HSE06 gives Ba3Ti2S7 (I4/mmm) a calculated widest gap near the Fermi level of 0.598 eV and a calculated gap between filled and empty levels of 0.598 eV.

SCAN+rVV10 predicts that a Cs$_{2}$PoCl$_{2}$Br$_{4}$(101) slab (No. 139) (film thickness 12.5 Å) has an ionization energy of 6.61 eV.

PBEsol predicts that a neutral tantalum-site vacancy in Ta$_{2}$MoCo$_{9}$ (No. 164) (cell size N$_{atoms}$ = 36) has a density of states within about 0.4 eV of the Fermi level of 1.256 states/eV per atom.

HSE06 predicts that In$_{3}$P$_{2}$As (No. 186) has a volume of 26.6 Å³/atom.

r²SCAN+rVV10 gives a hafnium atom occupying a cobalt lattice site in C15 TiCo$_{2}$ (No. 227) (1/16 substitution) a substitution energy of 0.95 eV.

HSE06 gives a neutral sulfur-site vacancy (site 4 of 4) in PbSn$_{2}$ZnS$_{4}$ (No. 8) (cell size N$_{atoms}$ = 32) a calculated widest gap near the Fermi level of 1.014 eV and a calculated gap between filled and empty levels of 1.014 eV.

SG4 gives a phosphorus atom occupying a germanium lattice site (site 3 of 6) in SnGe$_{5}$ (No. 115) (1/20 substitution) a density of states within about 0.4 eV of the Fermi level of 0.169 states/eV per atom.

PBEsol predicts that a neutral tantalum-on-hafnium antisite defect in Hf$_{3}$Zr$_{3}$TaN$_{8}$ (No. 166) (supercell size: 30 atoms, reference: pure elements) has a formation energy of 1.52 eV.